DFT results

Crystal & Symmetry & System & Theory & Remark & Formation energy [eV atom⁻¹] \\
\hline
TiRu2Pt & P4/mmm & - & RPA@r²SCAN & doubtful: it includes the strain energy of another functional's geometry & -0.5 \\
Pt2Zr2VS10 & No. 164 & - & rev-vdW-DF2 & - & -1.0 \\
CoRh2Se6 & No. 12 & - & PET-OMat-S (machine-learned potential) & - & -0.4 \\
SnTe3 & No. 129 & relaxed from P4/nmm & r²SCAN+rVV10 & - & -0.1 \\
Cs3RbNa2BiAs & P3m1 & - & vdW-DF2 & - & -0.4 \\
CdBe3S4 & No. 215 & - & r²SCAN & - & -1.0 \\
Fe2V3 & No. 12 & - & MACE-MPA-0 (machine-learned potential) & - & -0.1 \\
BiAg3Te4 & No. 12 & - & r²SCAN & - & -0.1 \\
Pt2RhRu5 & No. 156 & - & GGA-PBEsol & - & 0.0 \\
W6TaNb2 & No. 12 & - & GGA-PBEsol & - & -0.1 \\
TlTi2N & No. 160 & - & vdW-DF2 & doubtful: it includes the strain energy of another functional's geometry & -0.8 \\
Al4CaSr5 & No. 123 & - & GGA-PBEsol & - & -0.1 \\
Ir5WV4 & No. 123 & - & TPSS & doubtful: it includes the strain energy of another functional's geometry & -0.5 \\
MnLa2O4 & No. 139 & - & r²SCAN & - & -3.2 \\
AlB3N2P2 & No. 25 & - & r²SCAN & - & -0.4 \\
PbCdSSe & No. 160 & - & HSE06 & - & -0.5 \\
Zn3NiBa2Si2 & No. 156 & - & MACE-MPA-0 (machine-learned potential) & - & -0.2 \\
Sb8SeS5Te6 & No. 6 & - & rev-vdW-DF2 & - & -0.2 \\
La2GaTe & Cmcm & - & HSE06 & - & -1.3 \\
Pb3SnSe4 & I4/mmm & - & vdW-DF-cx & doubtful: it includes the strain energy of another functional's geometry & -0.6 \\
SnZrSSe3 & - & nanosheet & LDA & - & -0.8 \\
La3Zn2Ga2 & C2/m & - & r²SCAN & - & -0.5 \\
Ni6PdMn2 & No. 12 & - & GGA-PBEsol & - & 0.0 \\
AuCuIn2 & P3m1 & - & r²SCAN+rVV10 & doubtful: it includes the strain energy of another functional's geometry & 0.1 \\